- monoclinic HfO2, Al-for-Hf substitution neighboring an Y-for-Hf substitution, charge state -2: r²SCAN Bader charge on a single O atom at 4.2 Å from the defect centre -1.37 e